Within RPBE, Sn substituting for Al at the (112)[1-10] symmetric tilt grain boundary in θ-CuAl2 (number of solute atoms per unit GB area = 1.21 nm⁻²) (remark: not checked against measurements; may include another fault beside the boundary; a lower structure may exist) is found to have a segregation energy relative to the equivalent site in bulk CuAl2 (negative if bound), most stable site of -0.23 eV.